Task: estimate the r2SCAN result for CaPtGa (Pnma).
Answer: width of the hyperbolic range of photon energy 0.00 eV, lightness L* 78, redness a* -7, least plasma energy over polarisations 3.43 eV, plasmonic quality −ε1/ε2 at 532 nm 0.42 and reflectance at 532 nm 55 %

Task: estimate the r2SCAN result for Sr2Mg14Cd3 (R-3m).
Answer: width of the hyperbolic range of photon energy 0.00 eV, chroma C* 1, lightness L* 91, redness a* 1, yellowness b* -1 and least plasma energy over polarisations 4.21 eV

Task: estimate the r2SCAN result for MoS4 (R-3).
Answer: width of the hyperbolic range of photon energy 0.00 eV, chroma C* 8, lightness L* 49, redness a* 7, yellowness b* 3 and least plasma energy over polarisations 0.02 eV

Task: estimate the r2SCAN+rVV10 result for SrAs3 (C2/m).
Answer: width of the hyperbolic range of photon energy 0.00 eV, chroma C* 3, lightness L* 69, redness a* -1, yellowness b* -2 and share of sunlight that a flat surface absorbs 63 %

Q: What does r2SCAN give for Mg2CdIn (I4/mmm)?
A: The width of the hyperbolic range of photon energy is 0.00 eV, the chroma C* is 2, the lightness L* is 93, the redness a* is -1, the yellowness b* is -2 and the least plasma energy over polarisations is 7.51 eV.

Q: What does r2SCAN give for CaPtSn (Pnma)?
A: The width of the hyperbolic range of photon energy is 0.00 eV, the chroma C* is 14, the lightness L* is 73, the redness a* is 13, the yellowness b* is 5 and the least plasma energy over polarisations is 3.10 eV.

Task: estimate the r2SCAN+rVV10 result for ZrMo3 (Pm-3n).
Answer: width of the hyperbolic range of photon energy 0.00 eV, chroma C* 7, lightness L* 84, redness a* 2, yellowness b* 7 and least plasma energy over polarisations 4.12 eV

Q: What does r2SCAN+rVV10 give for Y2TlC (P6_3/mmc)?
A: The width of the hyperbolic range of photon energy is 0.30 eV, the chroma C* is 9, the lightness L* is 73, the redness a* is 1, the yellowness b* is 9 and the least plasma energy over polarisations is 0.76 eV.

Q: What does r2SCAN give for AgSb6PTe2 (R-3m)?
A: The width of the hyperbolic range of photon energy is 0.00 eV, the chroma C* is 1, the lightness L* is 95, the redness a* is -1, the yellowness b* is 0.00 and the least plasma energy over polarisations is 4.28 eV.

Q: What does r2SCAN give for BaHgGe (P-6m2)?
A: The width of the hyperbolic range of photon energy is 0.00 eV, the chroma C* is 12, the lightness L* is 71, the redness a* is 11, the yellowness b* is 5 and the least plasma energy over polarisations is 1.02 eV.

Task: estimate the r2SCAN result for TaSeS (P3m1).
Answer: width of the hyperbolic range of photon energy 0.24 eV, chroma C* 25, lightness L* 69, redness a* 5, yellowness b* 25 and least plasma energy over polarisations 2.32 eV

Task: estimate the r2SCAN+rVV10 result for Pt2InSe3 (P-3m1).
Answer: width of the hyperbolic range of photon energy 0.00 eV, chroma C* 1, lightness L* 73, redness a* 0.00, yellowness b* -1 and least plasma energy over polarisations 2.47 eV

Q: What does r2SCAN+rVV10 give for LuCoC (P4_2/mmc)?
A: The width of the hyperbolic range of photon energy is 0.00 eV, the chroma C* is 2, the lightness L* is 73, the redness a* is 2, the yellowness b* is -1 and the least plasma energy over polarisations is 1.74 eV.

Task: estimate the r2SCAN result for TaNbS4 (P-3m1).
Answer: width of the hyperbolic range of photon energy 0.42 eV, chroma C* 24, lightness L* 68, redness a* 0.00, yellowness b* 24 and least plasma energy over polarisations 1.48 eV

Q: What does r2SCAN give for LiAl2 (Fd-3m)?
A: The width of the hyperbolic range of photon energy is 0.00 eV, the chroma C* is 6, the lightness L* is 87, the redness a* is 1, the yellowness b* is 6 and the least plasma energy over polarisations is 6.16 eV.

Task: estimate the r2SCAN result for Li5CuIn3 (P3m1).
Answer: width of the hyperbolic range of photon energy 0.00 eV, chroma C* 19, lightness L* 68, redness a* 19, yellowness b* 0.00 and least plasma energy over polarisations 4.89 eV

Task: estimate the r2SCAN+rVV10 result for ScNiSi (Pnma).
Answer: width of the hyperbolic range of photon energy 0.00 eV, chroma C* 5, lightness L* 74, redness a* 3, yellowness b* 5 and least plasma energy over polarisations 2.44 eV

Q: What does r2SCAN give for Sr2Os3B5 (C2)?
A: The width of the hyperbolic range of photon energy is 0.00 eV, the chroma C* is 1, the lightness L* is 68, the redness a* is -1, the yellowness b* is 0.00 and the least plasma energy over polarisations is 1.99 eV.

Q: What does r2SCAN give for Sc2IrAu (Fm-3m)?
A: The width of the hyperbolic range of photon energy is 0.00 eV, the chroma C* is 20, the lightness L* is 72, the redness a* is 9, the yellowness b* is 18 and the least plasma energy over polarisations is 6.02 eV.

Q: What does r2SCAN+rVV10 give for ThTe3 (Cmcm)?
A: The width of the hyperbolic range of photon energy is 0.65 eV, the chroma C* is 2, the lightness L* is 66, the redness a* is 2, the yellowness b* is 0.00 and the least plasma energy over polarisations is 0.33 eV.

Task: estimate the r2SCAN result for CaGaC3 (P6/mmm).
Answer: width of the hyperbolic range of photon energy 0.00 eV, chroma C* 6, lightness L* 71, redness a* -5, yellowness b* -1 and least plasma energy over polarisations 1.81 eV

Task: estimate the r2SCAN result for Ga3Al5 (Cmmm).
Answer: width of the hyperbolic range of photon energy 0.00 eV, chroma C* 0.00, lightness L* 97, redness a* 0.00, yellowness b* 0.00 and least plasma energy over polarisations 11.82 eV

Task: estimate the r2SCAN result for Zr3Ta2C5 (R-3m).
Answer: width of the hyperbolic range of photon energy 0.00 eV, chroma C* 10, lightness L* 62, redness a* -3, yellowness b* -9 and least plasma energy over polarisations 5.11 eV

Q: What does r2SCAN+rVV10 give for rock-salt InSb?
A: The width of the hyperbolic range of photon energy is 0.00 eV, the chroma C* is 2, the lightness L* is 91, the redness a* is -2, the yellowness b* is 2 and the least plasma energy over polarisations is 7.80 eV.